Computed values

- Er3Ni7B2 in P63/mmc: r2SCAN meta-GGA density 10.14 g/cm³, energy above competing phases -24 meV/atom, states at Fermi level 0.46 per eV per atom